Simulation summary

Calculations on an O atom (bonded to 2 In and 1 Ga; 3.88 Å from the defect) at an O vacancy (charge 0; the missing O was bonded to 3 In and 1 Ga; nearest metals In at 1.7 Å, In at 2.2 Å, Ga at 2.2 Å, In at 2.3 Å and Ga at 3.5 Å) in amorphous InGaZnO4 with r²SCAN (remark: such values missed their lab check; a learned potential made the glass; it may ionize in a larger cell) yield a quadrupole coupling C_Q of ¹⁷O of 4.83 MHz and a field-gradient asymmetry η of 0.18.